Calculated properties

tetragonal GaPtZr4 (I422, No. 97) by r2SCAN meta-GGA (remark: metallic, and in good metals electrons carry most of the heat) => electronic thermal conductivity by Wiedemann Franz at 300 K 7.1 W/(m K), bulk over shear modulus 5.34, longitudinal sound speed 4.32 km/s, transverse sound speed 1.67 km/s, mean sound speed 1.90 km/s, Debye temperature 207 K, minimum lattice thermal conductivity 0.57 W/(m K)
monoclinic CoGeLi4O6 (C2, No. 5) by r2SCAN + spin-orbit coupling => orbital moments (spins along [1 0 −0.87], Co) -0.004 μB, orbital moments (spins along [0.96 0 1], Co) 0.048 μB
monoclinic AcNbO6V (C2, No. 5) by r2SCAN+U shifted to the HSE06 gap => refractive index at long wavelengths 2.08, electronic permittivity 4.32, refractive index at 589 nm 2.14, birefringence at long wavelengths 0.168, birefringence at 589 nm 0.192, Abbe number 24
Hg2SnBr2 (R-3m) by r2SCAN + spin-orbit coupling => valence spin splitting 0.00 meV, valence spin splitting coefficient α 0.00 eV Å, conduction spin splitting 0.00 meV, conduction spin splitting coefficient α 0.00 eV Å
CuSe2Cl (P21/c) by r2SCAN+rVV10 => mean Bader basin volume (Cu) 14.1 Å³, mean Bader basin volume (Se) 26.0 Å³, mean Bader basin volume (Cl) 27.1 Å³
orthorhombic Al3CaGe2Mg2Pt (Amm2, No. 38) by r2SCAN meta-GGA (remark: metallic, and in good metals electrons carry most of the heat) => bulk over shear modulus 1.56, longitudinal sound speed 5.50 km/s, transverse sound speed 3.23 km/s, mean sound speed 3.58 km/s, Debye temperature 404 K, minimum lattice thermal conductivity 0.96 W/(m K)
Rb2Ba2UO6 (C2/m) by r2SCAN meta-GGA => hole mass (at 13° from a) 2.2 m_e, hole mass (along b) 4.4 m_e, hole mass (at 13° from the normal to the ab plane) 5.0 m_e
tetragonal AlPt2SrTi (I-4m2, No. 119) by r2SCAN meta-GGA => reflectance (450 nm) 52 %, reflectance (550 nm) 51 %, reflectance (633 nm) 48 %, reflectance (650 nm) 49 %
monoclinic AlAuCu4 (C2/m, No. 12) by r2SCAN meta-GGA => plasma frequency 7.95 eV, rms Fermi velocity 10.3 ×10⁵ m/s, resistivity times mean free path 8.33 ×10⁻¹⁶ Ω m², lowest plasma frequency 7.81 eV, highest plasma frequency 8.18 eV, resistivity times mean free path along best axis 7.98 ×10⁻¹⁶ Ω m²
K4Nb8SiO18(PO4)4 (P-4m2) by r2SCAN meta-GGA => electron mass (in the ab plane) 5.4 m_e, electron mass (along c) 22 m_e
TiV5C4 (C2/m) by r2SCAN meta-GGA => calculated band gap 0.00 eV
Pr2Mn2O3Se2 (I4/mmm) by r2SCAN meta-GGA => elastic constant (C11) 182 GPa, elastic constant (C12) 75.1 GPa, elastic constant (C13) 51.5 GPa, elastic constant (C33) 94.1 GPa, elastic constant (C44) 37.4 GPa, elastic constant (C66) 63.2 GPa